We ran transition-state theory on optB88-vdW//r2SCAN+rVV10 (no better than guessing on published processes) on the initial uptake of HfI4 after the inhibitor acetylacetone (enol) (100 Pa; a full layer wherever it stays) on bare Ru(0001) versus amorphous HfO2 with 6.7 OH per nm² (precursor at 10 Pa) (remark: r2SCAN+rVV10 missed its lab check on sticking probabilities; first steps on ideal surfaces, not a film's selectivity; one patch of a glass that a learned potential made; the limits are for a further step that takes 1 s or no time; this approach missed its lab check on selectivity; uptake on HfO2 is rough; uptake on Ru(0001) is rough) and found that its lower bound on log10(r_uptake on Ru(0001) / r_uptake on HfO2) at 350 °C is 7.5 and its upper limit of the common logarithm of the uptake rate on Ru(0001) divided by that on HfO2, 350 °C is 8.6.